Simulation summary

formula	symmetry	method	density of states within about 0.2 eV of the Fermi level [states/eV per atom]	spin polarisation near the Fermi level [%]	largest spin moment on one atom [μB]
MoCo7	P-6m2	AM05	0.917	-33.49	1.553